Simulation summary

| Formula | Symmetry | Case | expt. | Functional | Calculated band gap [eV] |
|---|---|---|---|---|---|
| BaTa2O6 | P-31m | - | BaTa2O6 (orthorhombic): band gap 4.1 eV | HSE06 | 5.92 |
| Sr2Ag4Te3S | Amm2 | - | - | DD-r2SCANH | 1.46 |
| (10-10)-oriented Y3RuGa3Ge2 surface | P-62m | 6.0 Å thick film | - | WC | 0.00 |
| Rh3Co4 | R-3m | (11-20) surface, 5.2 Å film | - | r2SCAN+rVV10 | 0.00 |
| WTiSiC3 | P3m1 | - | - | sX-LDA | 0.00 |
| Ru4SbAs3S4 | P1 | - | - | GW (G0W0 from PBE) | 1.36 |
| Ru5Pt | P-6m2 | (11-20) surface, 5.4 Å film | - | r2SCAN | 0.00 |
| Hf2Ti2SnS10 | C2/m | 2D sheet, 1-layer | - | SOGGA | 0.60 |
| Zr3CoNi2Al3 | P-62m | - | - | HSE12 | 0.00 |
| (010)-oriented ScTiGe4 surface | Amm2 | 3.7 Å thick film | - | HSE06 | 0.00 |
| RbK3Na2Li2Te4 | Fmm2 | - | - | HSE06 | 2.98 |
| TaPt2S2Se4 | Cm | sheet, 2 layers | - | HSE06+D3(BJ) | 0.00 |
| (100)-oriented Mg2SnSiAs4 surface | I-4 | 12.0 Å thick film | - | HSE06 | 1.46 |
| TaWCo4 | P63mc | (10-10) surface, 4.0 Å film | - | r2SCAN+rVV10 | 0.00 |
| Cu2CdSiS2Te2 | Fmm2 | - | - | PBEsol | 0.34 |
| (010)-oriented Zr2ZnAl surface | Amm2 | 5.0 Å thick film | - | HSE12s | 0.00 |
| (001)-oriented Rh5In6 surface | Immm | 6.8 Å thick film | - | HSE06 | 0.00 |
| NbAlCo2 | I-4m2 | - | - | SG4 | 0.00 |
| (11-20)-oriented HfPo surface | P63/mmc | 3.7 Å thick film | - | HSE06 | 0.00 |
| (11-20)-oriented Co2PdNi surface | P-6m2 | 5.1 Å thick film | - | r2SCAN | 0.00 |
| (11-20)-oriented UHg2 surface | P6/mmm | 12.7 Å thick film | - | HSE06 | 0.00 |
| Hf2Sn2PtSe10 | Cm | 2D sheet, 1-layer | - | HISS+SOC | 1.61 |
| (11-20)-oriented Sr6Pt2Au surface | P-31m | 14.8 Å thick film | - | HISS | 0.00 |
| (100)-oriented MgTl2SiTe4 surface | I-42m | 16.7 Å thick film | - | HSE06 | 1.32 |